Ca₂BiNbO₆ in C2/m, no. 12 | HSE | average of the 5 shortest interatomic distances from the Ca site 2.388 Å